Simulation summary

Formula & Case & Method & Remark & Result \\
\hline
EtCp adsorbed on Mo(110) & - & rev-vdW-DF2 & - & smallest bond length between C of the adsorbate and Mo of the surface 2.23 Å; longest C-C bond length in the adsorbate 1.54 Å \\
hexafluoroacetylacetone (enol) adsorbed on bare β-Mo2N(001) & intact molecule, surface coverage 0.69 nm^-2 & r2SCAN+rVV10 & the surface is metastable, as it has a lower form & shortest C_ads–Mo_surf bond distance 2.24 Å; shortest O_ads–Mo_surf bond distance 2.08 Å; maximum adsorption-induced C–O bond length change 0.162 Å; largest change in C-C bond length on adsorption 0.119 Å; maximum adsorption-induced C–F bond length change 0.054 Å \\
cyclo[CCCHCHCHCH] adsorbed on Si-terminated Mo3Si(110) & - & rev-vdW-DF2 & - & smallest bond length between C of the adsorbate and Mo of the surface 2.17 Å; smallest bond length between C of the adsorbate and Si of the surface 1.90 Å; longest C-C bond length in the adsorbate 1.44 Å \\
CO adsorbate on a Mo/Si-terminated (110) slab of tetragonal MoSi₂ & - & rev-vdW-DF2 & - & smallest bond length between C of the adsorbate and Mo of the surface 2.02 Å; C-O bond length of the adsorbed species 1.16 Å \\